With r2SCAN+D4, we obtain for monoclinic YOI (space group C2/m) a volumetric mass density of 4.90 g/cc and a decomposition energy (negative if stable) of 26 meV per atom.
In experiments on Cr3Si (Pm-3n), the density is 6.5 g/cm³ (A15). Calculations on A15 Cr₃Si with r2SCAN yield a volumetric mass density of 6.67 g/cc, a decomposition energy (negative if stable) of -17 meV per atom, an E_coh per atom of 3.94 eV per atom and a N(E_F) of 0.58 per eV per atom.
With r2SCAN, we obtain for orthorhombic MoPt₂Si₃ (space group Pmc2₁) a volumetric mass density of 10.73 g/cc, a decomposition energy (negative if stable) of -13 meV per atom, an E_coh per atom of 5.81 eV per atom and a N(E_F) of 0.18 per eV per atom.
Calculations on cubic MgZrF₆ (space group Fm3̄m) with PBEsol yield a volumetric mass density of 2.99 g/cc.
Calculations on orthorhombic Nb₃GeN (space group Cmcm) with r2SCAN yield a volumetric mass density of 8.38 g/cc, a decomposition energy (negative if stable) of 28 meV per atom, an E_coh per atom of 6.41 eV per atom and a N(E_F) of 0.41 per eV per atom.
Calculations on double perovskite Sr₂AlNbO₆ with r2SCAN yield a volumetric mass density of 5.50 g/cc, a decomposition energy (negative if stable) of -47 meV per atom and an E_coh per atom of 6.35 eV per atom.
With r2SCAN, we obtain for hexagonal KZnP (space group P6₃/mmc) a volumetric mass density of 3.10 g/cc, a decomposition energy (negative if stable) of -106 meV per atom and an E_coh per atom of 2.50 eV per atom.
With r2SCAN, we obtain for Ta4NiSi (space group P4/mcc) a volumetric mass density of 14.23 g/cc, a decomposition energy (negative if stable) of 53 meV per atom, an E_coh per atom of 7.30 eV per atom and a N(E_F) of 0.69 per eV per atom.
With r2SCAN+rVV10, we obtain for orthorhombic K₂CuTaSe₄ (space group Fddd) a volumetric mass density of 4.66 g/cc, a decomposition energy (negative if stable) of -9 meV per atom and an E_coh per atom of 4.23 eV per atom.
In the lab, K2ZrF6 (C2/c) shows a density of 3.48 g/cm³ (298 K). With r2SCAN+rVV10, we obtain for monoclinic K₂ZrF₆ (space group C2/c) a volumetric mass density of 3.73 g/cc, a decomposition energy (negative if stable) of -24 meV per atom and an E_coh per atom of 5.20 eV per atom.
With r2SCAN, we obtain for inverse perovskite Ti₃AlN a volumetric mass density of 4.41 g/cc, a decomposition energy (negative if stable) of 55 meV per atom, an E_coh per atom of 5.52 eV per atom and a N(E_F) of 0.78 per eV per atom.
In the lab, NaSbSe2 (β, NaCl type, high-temperature modification, Fm-3m) shows a density of 4.73 g/cm³ (X-ray density). Calculations on rhombohedral NaSbSe₂ (space group R3̄m) with r2SCAN+rVV10 yield a volumetric mass density of 4.95 g/cc, a decomposition energy (negative if stable) of 24 meV per atom and an E_coh per atom of 3.06 eV per atom.
With PBEsol, we obtain for Heusler Ni₂ZrAl a volumetric mass density of 7.05 g/cc and a N(E_F) of 0.81 per eV per atom.
With r2SCAN+rVV10, we obtain for Cs2KLuCl6 (space group Fm-3m) a volumetric mass density of 3.49 g/cc, a decomposition energy (negative if stable) of 6 meV per atom and an E_coh per atom of 4.02 eV per atom.
Measurements on K3CoF6 (Fm-3m) find a density of 3.11 g/cm³ (cubic). Calculations on K3CoF6 (space group Fm-3m) with r2SCAN yield a volumetric mass density of 3.07 g/cc, a decomposition energy (negative if stable) of 14 meV per atom and an E_coh per atom of 4.00 eV per atom.
With PBEsol, we obtain for cubic LiTaF₆ (space group Fm3̄m) a volumetric mass density of 4.12 g/cc.